Calculated properties

Task: estimate the r2SCAN+rVV10 result for one Ne atom in densified amorphous SiO2 (at one cell's bottleneck, in a ring of 10 Si and 10 O atoms, centred 1.84 Å from the nearest atom of the undisturbed glass, closest contact Ne to O 2.28 Å, at the transition state) (remark: the glass is a bond-switching model).
Answer: harmonic wavenumber ν̃ of the highest-frequency guest mode in a rigid glass matrix 340 cm^-1 and guest harm. vib. freq. (2nd highest, glass fixed) 170 cm^-1